Computed values

AlSb (space group F-43m), Te on Sb's site; HSE06 hybrid DFT; minimum Te–Al interatomic distance in charge state -1 2.69 Å; Te displacement from the ideal lattice site, charge state -1 0.23 Å